Simulation summary

formula; space group; functional; site-resolved magnetic moment (Fe) [μ_B]
intermetallic FePt12Cu3; P4/mmm; r2SCAN; 3.56